DFT-PBE gives the (001) face of baddeleyite (O₂Zr) (slab thickness = 10.6 Å) (remark: doubtful: a label or description may not fit the structure that was computed) an ionization potential (IP) of 7.12 eV.

DFT-PBE predicts that AgAlF₅K (Pmmm, #47) has an electron effective mass m* of 0.66 m0.

DFT-PBEsol gives Ni₂O₄Zn (I4₁/a, #88) a unit-cell parameter a of 5.797 Å, a unit cell dimension c of 8.067 Å, a density ρ of 6.046 g/cm³, an average nearest-neighbour interatomic distance of 1.909 Å and an average distance d_avg from Zn to the 4 nearest atoms of 1.956 Å.

DFT-PBE predicts that Cs₂GeI₆Pb (Fm3̄m, #225) (remark: doubtful: it includes the strain energy of another functional's geometry) has a formation energy from the elements of -1.07 eV atom⁻¹.

DFT-PBEsol gives PbSnSSe (P3m1) a formation energy from the elements of -0.43 eV atom⁻¹.

In the lab, CrMgO4 (phase not stated) shows a formation enthalpy of -321.1 kcal/mol (298 K). AM05 gives CrMgO₄ (I4₁/amd, #141) (remark: doubtful: it includes the strain energy of another functional's geometry) a formation energy from the elements of -2.13 eV atom⁻¹.

DFT-PBE predicts that the (110) surface of zinc-blende GaN (F-43m) (9.7 Å film) has an average nearest-neighbour interatomic distance of 1.925 Å, a separation of the film's two opposite outermost atomic planes of 8.101 Å and a shortest interatomic contact of 1.863 Å.

DFT-PBEsol gives Ge₂Sb₂Te₅ (010) (Cm, #8) (slab thickness = 12.0 Å) an ionization potential (IP) of 4.57 eV.

HSEsol predicts that AlInN₄Sc₂ (112̄0) (P3m1, #156) (slab thickness = 6.9 Å) has a calculated smallest direct gap of 2.550 eV.

DFT (LDA) gives Ga₂O₇PSc (Cm, #8) (remark: doubtful) a hole eff. mass (directional harmonic avg.) of 5.046 m0.

DFT-PBE predicts that Bi substituting for Te (next to 2 Hg and 2 Zn) in Hg2ZnTe3 (Imm2) (6.67% Bi) has a unit-cell parameter a of 4.603 Å, a cell length b of 13.79 Å, a unit cell dimension c of 6.501 Å, a mean dopant-site bond length (CN = 4) of 2.797 Å and a relative change in volume per atom of 0.405 %.

DFT (r2SCAN) predicts that the (101) surface of L10 NiFe (P4/mmm) (4.1 Å film) (remark: doubtful: it includes the strain energy of another functional's geometry) has a surface energy per unit area of 2.27 J/m^2.